Calculated properties

copper(II) orthovanadate [P2_1/c, no. 14] by PBEsol (remark: not the ground state) -> enthalpy of formation -1.5 eV atom⁻¹
Sn3CuAg2 [R-3c, no. 167] by r²SCAN-L (remark: doubtful: it includes the strain energy of another functional's geometry) -> enthalpy of formation 0.1 eV atom⁻¹
Na2MoCl2F4 [C2/m, no. 12] by PBEsol -> enthalpy of formation -2.2 eV atom⁻¹
Y3ScO6 [R-3, no. 148] by LAK -> enthalpy of formation -3.9 eV atom⁻¹
Mn3Fe3Co5Si5 [R3m, no. 160] by PBEsol -> enthalpy of formation -0.5 eV atom⁻¹
Mn3Al10 [P6_3/mmc, no. 194] by rVV10 (remark: doubtful: it includes the strain energy of another functional's geometry) -> enthalpy of formation -0.2 eV atom⁻¹
LaFeSi2 [Cmcm, no. 63] by BEEF-vdW (remark: doubtful: it includes the strain energy of another functional's geometry) -> enthalpy of formation -0.6 eV atom⁻¹
Hf2RuAu6 [C2/m, no. 12] by r²SCAN+SOC (remark: doubtful: it includes the strain energy of another functional's geometry) -> enthalpy of formation -0.4 eV atom⁻¹
UAu2Al2 [Cmme, no. 67] by SevenNet-0 (machine-learned potential) (remark: not the ground state) -> enthalpy of formation -0.4 eV atom⁻¹
ScZr2Bi [Cmcm] by r²SCAN+SOC (remark: doubtful: it includes the strain energy of another functional's geometry) -> enthalpy of formation -0.4 eV atom⁻¹
ZrTi2Se6 [C2/m, no. 12] by rev-vdW-DF2 (remark: doubtful: it includes the strain energy of another functional's geometry) -> enthalpy of formation -1.2 eV atom⁻¹
HfNbAu [P4/nmm, no. 129] by SevenNet-0 (machine-learned potential) -> enthalpy of formation -0.4 eV atom⁻¹
BaSrMg10Ni4 [C2/m, no. 12] by r²SCAN -> enthalpy of formation 0.0 eV atom⁻¹
Cs2CdGeS3O [P1, no. 1] by SCAN+rVV10 (remark: doubtful: it includes the strain energy of another functional's geometry) -> enthalpy of formation -1.2 eV atom⁻¹
HgZn4Se2Te3 [R3m, no. 160] by HSE06 -> enthalpy of formation -0.6 eV atom⁻¹
V6B3C [C2/m] by MACE-MPA-0 (machine-learned potential) -> enthalpy of formation -0.5 eV atom⁻¹
Mn4GaAl5 [C2/m, no. 12] by PBEsol -> enthalpy of formation -0.2 eV atom⁻¹
Ti2Sn3SSe9 [Cm] by HSE06+D3(BJ) (remark: doubtful: it includes the strain energy of another functional's geometry) -> enthalpy of formation -0.7 eV atom⁻¹
Ag4In4Se3S5 [P1, no. 1] by MACE-MPA-0 (machine-learned potential) -> enthalpy of formation -0.4 eV atom⁻¹
Mo3SnS7Te [P3m1] by mBEEF (remark: doubtful: it includes the strain energy of another functional's geometry) -> enthalpy of formation -0.5 eV atom⁻¹
Ti4NbW3Cu4 [I4mm, no. 107] by LDA (remark: doubtful: it includes the strain energy of another functional's geometry) -> enthalpy of formation -0.1 eV atom⁻¹
Rb2NaHgF6 [I4/m] by HSE06 (remark: doubtful: it includes the strain energy of another functional's geometry) -> enthalpy of formation -2.1 eV atom⁻¹
ScFe4As2 [P4_2/mnm, no. 136] by PET-OMat-S (machine-learned potential) -> enthalpy of formation -0.4 eV atom⁻¹
Ni2AuIn [P6mm, no. 183] by PET-OMat-S (machine-learned potential) -> enthalpy of formation 0.0 eV atom⁻¹
ThRh2B2C [I4/mmm] by MACE-MPA-0 (machine-learned potential) -> enthalpy of formation -0.7 eV atom⁻¹
MoCr8 [I4/mmm] by r²SCAN (remark: doubtful: a missing or small moment may come from starting with too little spin, or none) -> enthalpy of formation 0.3 eV atom⁻¹
Hf2Ti2P5 [C2/m] by HSE06 (remark: doubtful: it includes the strain energy of another functional's geometry) -> enthalpy of formation -1.1 eV atom⁻¹
Ta2CrS6 [C2/m, no. 12], nanosheet, number of layers: 1 by r²SCAN+D3(BJ) -> enthalpy of formation -1.1 eV atom⁻¹
osmium disilicide [Cmce, no. 64] by HSE06 (remark: doubtful: it includes the strain energy of another functional's geometry) -> enthalpy of formation -0.6 eV atom⁻¹; vs experiment: formation enthalpy -114.7 kJ/mol, or -0.3963 eV/atom
BaMg2PNO8 [P3, no. 143] by MACE-MPA-0+D3(BJ) (machine-learned potential) -> enthalpy of formation -2.2 eV atom⁻¹
indium(I) sulfide [P31m, no. 157] by PBEsol -> enthalpy of formation -0.3 eV atom⁻¹
Cu2SiSeTe2 [Cmc2_1, no. 36] by r²SCAN -> enthalpy of formation -0.2 eV atom⁻¹